Q: What does MACE-MPA-0 (machine-learned potential) give for Ge₂ZrTiO₆ (I4mm, #107)?
A: The volume per atom is 14.2 Å³ per atom.

Q: What does PBE give for the (010) Bi₄PO₄Cl surface (C2/m, #12) (3.9 Å thin film)?
A: The E_vac − E_VBM is 4.63 eV.

Q: What does PBEsol give for the (0001) CoCu₂ surface (P3̄m1, #164) (6.3 Å thin film)?
A: The density of states within about 0.2 eV of the Fermi energy is 1.129 states/eV per atom, the spin polarization near the Fermi level is -67.15 % and the highest spin magnetic moment among all atomic sites is 1.600 μB.

Q: What does PET-MAD-S 1.6 (machine-learned potential) give for Ca₃MgF₈ (Pm3̄m, #221)?
A: The formation energy per atom is -4.09 eV/atom.

Q: What does vdW-DF-C09 give for a neutral O interstitial in AlB2-type TiB2 (P6/mmm) (24-atom cell, Ti-rich) (remark: doubtful: it includes the strain energy of another functional's geometry)?
A: The ΔE_f is 1.85 eV.

Q: What does PBEsol give for the (110) LiPd₂Cu surface (Fm3̄m, #225) (10.6 Å thin film) (remark: doubtful: it includes the strain energy of another functional's geometry)?
A: The E_surf is 1.44 J/m2.

Task: estimate the PBE result for α-Pt₂Si.
Answer: density of states within about 0.2 eV of the Fermi energy 0.255 states/eV per atom and average Fermi velocity 10.40 10⁵ m/s

Task: estimate the PBE+rVV10L result for a Si_{Al} center in CuAlSe₂ (Amm2, #38) (1/9 substitution) (remark: doubtful: it includes the strain energy of another functional's geometry).
Answer: ΔE_sub 1.35 eV